## CaMnO3 (Pnma)
r2SCAN+U results
volume: 10.3 Å³/atom